{"compound": "BaS3", "space_group": "P-42_1m, no. 113", "system": "at a temperature of 600 K", "method": "r2SCAN+rVV10", "frequency at 50% cumulative lattice thermal conductivity for 100 nm grains [1/cm]": 51, "frequency at 90% cumulative lattice thermal conductivity for 100 nm grains [1/cm]": 92}